Computed values

Compound & System & Theory & Remark & O 1s BE (vs. E$_{vac}$ of the adsorbate-free surface, one-point calibration to experiment) [eV] & O 1s binding energy shift relative to the substrate peak [eV] \\
\hline
a-SiO$_{2}$ functionalized with OH at 4.1 groups/nm² & surface O atom (bonded to H and Si, and to Zr of the adsorbate; donating an H bond to O; 1.3 Å below the adsorbate-free surface's top heavy atom; one of 2 alike) beside intact adsorbed ZrCl4, adsorption density 0.69 nm⁻² & HSE06 ΔSCF on r²SCAN+rVV10 geometries & its lab check passed, but had no case like this; one small patch, and a learned potential made the glass; the surface is metastable, as it has a lower form & 538.98 & 0.81 \\